Simulation summary

Q: What does r2SCAN meta-GGA give for Pt2AsP3 [P21]?
A: The mass per unit volume is 9.52 g cm⁻³, the energy above the lowest-energy combination of other phases is 19 meV atom⁻¹ and the cohesion energy is 4.78 eV per atom.

Task: estimate the r2SCANh result for Ag15BiAl8B8Se32 [P-4].
Answer: calculated band gap including spin-orbit coupling 1.33 eV, mass per unit volume 5.50 g cm⁻³ and energy above the lowest-energy combination of other phases 73 meV atom⁻¹

Task: estimate the r2SCAN meta-GGA result for Al2Cu3Y [Cmmm].
Answer: G 70 GPa and tensile modulus 175 GPa

Q: What does r2SCAN+rVV10 give for Cs7Zn12InSe16 [P1]?
A: The mass per unit volume is 5.13 g cm⁻³, the energy above the lowest-energy combination of other phases is 35 meV atom⁻¹ and the cohesion energy is 3.01 eV per atom.

Task: estimate the r2SCAN meta-GGA result for Ti6In2N7 [P63/mmc].
Answer: ΔH_f -1.55 eV per atom

Q: What does G₀W₀@r2SCAN give for MoW3Pd2Zn2S16 [Cmm2] (gap: G0W0, wavelength: 589, thickness: 500)?
A: The calculated G0W0 band gap used for the scissor correction of the spectrum is 2.25 eV.

Q: What does a learned potential, on slabs that it relaxed and DFT didn't give for Ti2TaGa2C2 [R-3m]?
A: The Wulff-averaged surface energy from slabs optimized by a machine learning interatomic potential without DFT relaxation is 1.57 J m-2, the relative area of the predominant {hkl} family on the equilibrium crystal shape (ECS), from MLIP-optimized slabs without DFT reoptimization is 48 %, the flatness of the equilibrium crystal shape from slabs relaxed with a machine-learning potential rather than DFT is 1.53, the elongation of the equilibrium crystal shape from slabs relaxed with a machine-learned potential rather than DFT is 1 and the sphericity of the equilibrium crystal shape from slabs relaxed with a machine-learning potential rather than DFT is 0.84.

Q: What does r2SCAN+rVV10 give for LiCuGaAlS4 [I-4]?
A: The atomic volume is 18.8 A^3/atom.

Task: estimate the r2SCAN meta-GGA result for the (101) surface of PtLaN [P42/mmc].
Answer: γ_surf 0.95 J m-2

Q: What does r2SCAN+rVV10 give for InSbSe3 [Pnma]?
A: The G is 14 GPa and the tensile modulus is 37 GPa.

Task: estimate the r2SCAN meta-GGA result for Pt14CuGe [P-1].
Answer: atomic volume 15.1 A^3/atom

Task: estimate the r2SCAN+U result for Cu2VO4 [I41/amd].
Answer: largest atom-resolved magnetic moment 0.41 μ_B, μ_0M 0.15 T, magnitude of the spin polarisation P at the Fermi energy 100 % and E(lowest non-FM order) − E(FM) 8 meV per magnetic atom

Task: estimate the HSE06 hybrid DFT result for Ba2Si2Te [Fd-3m].
Answer: calculated energy gap 1.45 eV

Q: What does r2SCAN meta-GGA give for Nb6SnO16 [C2/c]?
A: The ΔH_f is -2.77 eV per atom.

Task: estimate the r2SCAN+rVV10 result for Hf12CsB16Sb8 [P-3m1].
Answer: net magnetization 0.00 μB/atom

Task: estimate the r2SCAN meta-GGA result for V8Li7NaB18F2 [P3m1].
Answer: calculated energy gap 0.00 eV

Q: What does r2SCAN meta-GGA give for Pb2Hg2Ti11B16 [P-6m2]?
A: The ΔH_f is -0.85 eV per atom.

Task: estimate the r2SCAN meta-GGA result for Ru3Y5 [I4/mcm].
Answer: bulk modulus B_0 78 GPa

Task: estimate the r2SCAN meta-GGA result for a neutral Mo vacancy in Eu2Mo3O12 [C2/c].
Answer: change in net magnetic moment per vacancy 2 μ_B

Task: estimate the r2SCAN meta-GGA result for Ti2MnO6 [P21/c].
Answer: calculated energy gap 1.29 eV

Task: estimate the r2SCAN meta-GGA result for C_i in Ni7Tb3B2 [P63/mmc] (remark: 4f moments left out).
Answer: change in the cell's net magnetic moment due to a single carbon interstitial 0.00 μ_B

Q: What does HSE06 hybrid DFT give for HfSb [P213]?
A: The calculated energy gap is 0.00 eV.

Task: estimate the r2SCAN+rVV10 result for Ga5AlO9 [P-3].
Answer: atomic volume 9.4 A^3/atom

Task: estimate the r2SCAN+rVV10 result for AlZn [P63/mmc].
Answer: ΔH_f 0.04 eV per atom

Task: estimate the an optimally tuned hybrid (PBE-based, with a spin-orbit correction) result for CaSrBaH4Cl2 [P4/nmm].
Answer: calculated energy difference ΔE_g between the smallest direct and fundamental band gaps using the optimally tuned (OT) hybrid 0.10 eV

Q: What does r2SCAN+rVV10 give for WBaS4 [I41/a]?
A: The mass per unit volume is 4.42 g cm⁻³, the energy above the lowest-energy combination of other phases is 102 meV atom⁻¹ and the cohesion energy is 5.03 eV per atom.

Task: estimate the HSE06 hybrid DFT result for Cs2MgBeAs2 [Ibam].
Answer: calculated E_g^dir 1.50 eV and calculated band gap including spin-orbit coupling 1.41 eV

Task: estimate the HSE06 hybrid DFT result for Mo3Al2MgPbO11 [P63mc].
Answer: calculated energy gap 2.30 eV

Q: What does r2SCAN meta-GGA give for the (010) surface of AlLaI6 [P-1]?
A: The γ_surf is 0.02 J m-2.

Task: estimate the r2SCAN+rVV10 result for Ti5Sr4K2O14Cl2 [Fmm2].
Answer: G 42 GPa and tensile modulus 109 GPa

Task: estimate the r2SCAN+U result for Mn8GdSr7Se8O48 [P1].
Answer: atomic volume 12.5 A^3/atom

Q: What does G₀W₀@r2SCAN give for SrRaSi2N4 [P21/c]?
A: The calculated E_g^G₀W₀ is 4.20 eV.